Calculated properties

formula; case; theory; remark; ΔE_diss(0 K) [eV]
unimolecular gas-phase decomposition of Ir(C₂H₄)(CO) to Ir(C₂H₄) + CO; -; r²SCAN-D4//ωB97X-D3(BJ); not checked against measurements; 2.71
gas-phase dissociation Rh(acac)(C4H6) → Rh(C4H6) + acac; acac: acetylacetonato, ligand: butadiene; B2GP-PLYP-D3(BJ)//ωB97X-D3(BJ); not checked against measurements; 4.69